DFT results

Q: What does r2SCAN meta-GGA give for Li2Ge [P6/mmm]?
A: The calculated band gap is 0.0 eV.

Q: What does r2SCAN meta-GGA give for Mo2MnB2 [P4/mbm]?
A: The formation energy is -0.5 eV per atom.

Q: What does r2SCAN meta-GGA give for CaBeB2O5 [I-4]?
A: The formation energy is -2.7 eV per atom.

Task: estimate the r2SCAN+rVV10 result for SnSbTe4 [P-3m1].
Answer: plasmonic quality −ε1/ε2 at 300 nm 1.09